With HSE06-D3(BJ)//r2SCAN+rVV10 with a ωB97M-V cluster correction, we obtain for the etch step (*Si)(*SiH)2SiH + HCl(g) → (*Si)(*SiH)SiHCl + *SiH2 (HCl breaking the Si-Si chain bond) on Si(110):H (1 H per top Si) (cell area 1.25 nm²) (remark: r2SCAN+rVV10 missed its lab check on barriers) an activation barrier (from the adsorbed state) of 1.99 eV, a transition-state energy (relative to the separated reactants) of 1.85 eV, a reverse barrier of 1.85 eV and an overall barrier (largest rise from any state to a later one) of 1.99 eV.

With ωB97M-V//r2SCAN+rVV10, we obtain for the reaction O-H* + SiH3(NiPr2) → O-SiH3* + HNiPr2 (SiH3(NiPr2) = (diisopropylamino)silane) on amorphous SiO2 with 4.1 OH per nm² (1.45 nm² cell) (remark: r2SCAN+rVV10 missed its lab check on barriers; one patch of a glass that a learned potential made; the reference surface relaxed to a lower form; the slab has a lower form) an activation barrier (from the adsorbed state) of 0.20 eV and a transition-state energy (relative to the separated reactants) of -0.89 eV.

Calculations on the reaction C4H4N* + H2O → pyrrole + OH* at a full inhibitor layer of pyrrole (bound by pyrrole + OH* → C4H4N* + H2O; 3.3 per nm²) on amorphous HfO$_{2}$ with 6.7 OH/nm² (surface cell area 1.19 nm²) with optB88-vdW//r2SCAN+rVV10 (remark: r2SCAN+rVV10 missed its lab check on layers' densities and losses; a higher saddle may lie on the way; one patch of a glass that a learned potential made) yield an activation barrier (from the adsorbed state) of 0.69 eV and a transition-state energy (relative to the separated reactants) of -0.32 eV.

With r2SCAN+rVV10, we obtain for the reaction GeH3* + H* → GeH2* + H2(g) (elimination from an adsorbed fragment; the group's H leaves with the other site's H) at neighbouring atoms of two dimers in one row (Ge-GeH3 and Ge-H) on Ge(001)-(2×1) with all other surface sites capped by H (2.56 nm² supercell) (remark: not checked against measurements; no saddle was found) an activation barrier of 2.22 eV.

With RPBE//r2SCAN+rVV10, we obtain for the etch step (*N)3SiF + COF2(g) → (*N)2SiF2 + *N(COF) (COF2 breaking the Si-N back bond) on amorphous Si3N4 with 4.3 F and 4.3 NH per nm² (at the Si that starts bonded to F at 1.58, N at 1.73, N at 1.77 and N at 1.80 Å, whose 1.77 Å bond breaks, 1.16 nm² cell) (remark: r2SCAN+rVV10 missed its lab check on barriers; its edge-sharing tetrahedra may be unusually reactive; one patch of a glass that a learned potential made; one site of one small amorphous model; the surface is metastable, as it has a lower form) an activation barrier (from the adsorbed state) of 1.12 eV, a transition-state energy (relative to the separated reactants) of 1.53 eV, a reverse barrier of 1.84 eV and an overall barrier (largest rise from any state to a later one) of 1.53 eV.

Calculations on the reaction PH3(g) → PH2* + H* (dissociative adsorption; PH2 goes to the Si atom and H to the Ge atom) at the two atoms of one dimer (bare Si and bare Ge) on clean Si(001)-(2×1) surface (2.36 nm² supercell) with rev-vdW-DF2//r2SCAN+rVV10 (remark: r2SCAN+rVV10 missed its lab check on barriers) yield an activation barrier (from the adsorbed state) of 0.89 eV, a transition-state energy (relative to the separated reactants) of -0.31 eV and a reverse barrier of 1.34 eV.

Calculations on the ligand transfer F* + HCl → Cl* + HF, which hands Cl to a top Al atom (originally bonded to 2 O and 2 F) on (0001) surface of fluorinated α-Al$_{2}$O$_{3}$, 10.2 F atoms/nm² (1.37 nm² supercell) with rev-vdW-DF2//r2SCAN+rVV10 (remark: r2SCAN+rVV10 missed its lab check on barriers; no saddle was found; the starting site has a lower form) yield an activation barrier (from the adsorbed state) of 0.54 eV and an overall barrier (largest rise from any state to a later one, desorption included) of 0.54 eV.